{"formula": "GaBP2", "sg": "R3m", "case": "constrained to the GaBAs2 lattice", "xc": "DFT (r2SCAN)", "bulk modulus B [GPa]": 60}
{"formula": "cesium sodium scandium chloride double perovskite", "sg": "Fm-3m", "case": "constrained to the Cs2NaTbCl6 lattice", "xc": "DFT-PBEsol", "bulk modulus B [GPa]": 14}
{"formula": "Al3NP2", "sg": "P3m1", "case": "on the lattice of Ga3NP2", "xc": "PET-OMat-S (machine-learned potential)", "bulk modulus B [GPa]": 84}
{"formula": "Zr2Y2S7", "sg": "Fd-3m", "xc": "SevenNet-0 (machine-learned potential)", "bulk modulus B [GPa]": 78}
{"formula": "TlYB2O6", "sg": "R-3", "xc": "MACE-MPA-0+D3(BJ) (machine-learned potential)", "bulk modulus B [GPa]": 129}
{"formula": "BaPdGa", "sg": "P21/c", "xc": "DFT-PBEsol", "bulk modulus B [GPa]": 32}
{"formula": "CoFe5MnGe", "sg": "P2/m", "case": "P2/m atomic arrangement with 32% mixed pairs", "xc": "SevenNet-0 (machine-learned potential)", "bulk modulus B [GPa]": 142}
{"formula": "BaLaO2Br", "sg": "I4mm", "case": "constrained to the LaPbO2Br lattice", "xc": "DFT-PBEsol", "bulk modulus B [GPa]": 55}
{"formula": "CaPdPO6", "sg": "P312", "xc": "SevenNet-0 (machine-learned potential)", "bulk modulus B [GPa]": 112}
{"formula": "Al2GaLa2Sb", "sg": "P-6m2", "xc": "PET-MAD-S 1.6 (machine-learned potential)", "bulk modulus B [GPa]": 67}
{"formula": "RuCo3Cu", "sg": "R3m", "xc": "PET-OMat-S (machine-learned potential)", "bulk modulus B [GPa]": 188}
{"formula": "Mg3Ir4Si", "sg": "I4/mmm", "xc": "DFT-PBEsol", "bulk modulus B [GPa]": 188}
{"formula": "ZnMg3Ba4", "sg": "P4/mmm", "xc": "PET-OMAD-S (machine-learned potential)", "bulk modulus B [GPa]": 18}
{"formula": "C2N2Se3", "sg": "Pnma", "case": "constrained to the C2N2S3 lattice", "xc": "SevenNet-l3i5+D3(BJ) (machine-learned potential)", "remark": "doubtful: it relaxed to a cell whose proportions differ from the given one's by over 8%", "bulk modulus B [GPa]": 26}
{"formula": "V3TaO8", "sg": "R-3", "xc": "DFT (r2SCAN)", "bulk modulus B [GPa]": 268}
{"formula": "Zn6IrCdBa", "sg": "P3m1", "xc": "PET-OMat-S (machine-learned potential)", "bulk modulus B [GPa]": 55}